Calculated properties

Within r²SCAN, an H atom (neighbours Ga at 1.62 Å (which has 3 O), In at 2.10 Å (4 O); nearest O at 2.60 and 2.69 Å) at an O vacancy holding one H (charge 0; as H on metal; the missing O was bonded to 2 In and 1 Ga; nearest metals In at 1.9 Å, Ga at 2.0 Å, In at 2.2 Å, Zn at 3.9 Å and Zn at 3.9 Å) in amorphous InGaZnO4 of low density (5.53 g/cm³) (remark: a learned potential made the glass; this form is never the stable one in HSE06) is found to have a net s spin on the atom (in its PAW sphere) of 0.023 electrons.
the gas-phase reaction CHCCHCHCHO → CHCHCCH + HCO was studied in a collision-limit estimate on CCSD(T)//PBE0-D3(BJ) with Lindemann falloff (remark: not checked against measurements), where its log10 of an upper bound on the rate constant in s⁻¹ (300 °C, in 100 Pa of N2) equals -17.7.
an Cu atom inserted into amorphous Si2N2O (net charge 0, mean of the cells) was studied in r²SCAN (remark: not checked against measurements; a learned potential made the glass; charge or spin leaves the guest in some cells; an electronic state is unsure; the guest binds to a flaw of the glass in some cells), where its barrier to migrate 10 Å from its lowest site equals 1.86 eV.
the (214) twin boundary in C11b MoSi2 was studied in PBEsol + Landauer transport (remark: the same calculation in r2SCAN missed its lab check on pure metals' clean boundaries; sensitive to the cell, as the crystal has few channels), where its specific resistance equals 9.93 fΩ m², its mean electron reflection probability equals 59.7 % and its Landauer conductance per area equals 0.06016 ×10¹⁵ S/m².
Within r²SCAN, a Si dangling bond (backed by two Si and one O) near the interface of Al2O3 on Si(001) (0.6 Å into the Si from interface 1, the upper (001) face of Si against Al2O3, total charge 0, reaction: Si• + HF → Si-F + H) (remark: one path at one site in one model; the released atom ends up bonded, not free; not checked against measurements) is found to have an energy of the initial state relative to the neutral dangling bond alone and HF in the gas of -0.63 eV, an energy of the final state relative to the neutral dangling bond alone and HF in the gas of -0.88 eV and a reaction energy from separated reactants to separated products of 0.09 eV.
Within r²SCAN+rVV10, polar orthorhombic (Pca21) ZrO2 with Lu on 3.12% of the cation sites and Ta on 3.12% of the cation sites (stress-free, one quasi-random Zr30LuTaO64 cell) is found to have a density of 6.303 g/cm³ and an effective polar phonon frequency of 305 cm-1.
BHF2(a) → BHF(a) + F(a) on the Ir(211) facet was studied in harmonic transition-state theory on rev-vdW-DF2 (remark: this method missed its lab check on barriers; only an estimate, as no saddle converged), where its log10 of the forward rate constant in s⁻¹ (200 °C) equals 8.0, its log10 of the forward rate constant in s⁻¹ (300 °C) equals 8.6, its log10 of the forward rate constant in s⁻¹ (400 °C) equals 9.0, its log10 of the backward rate constant in s⁻¹ (300 °C, per site at unit coverages) equals 10.0 and its log10 of the reaction probability per collision from the gas (300 °C) equals -4.4.
wurtzite AlN with Mg on 8.33% of the cation sites and Si on 8.33% of the cation sites (stress-free, one quasi-random Al40Mg4Si4N48 cell, single domain) was studied in r²SCAN (remark: the same calculation in r2SCAN+rVV10 missed its lab check), where its piezoelectric constant d33 equals 5.2 pm/V, its piezoelectric constant d31 equals -2.1 pm/V, its piezoelectric constant d15 equals -2.6 pm/V and its piezoelectric constant d33,f of a clamped film (along c) equals 3.97 pm/V.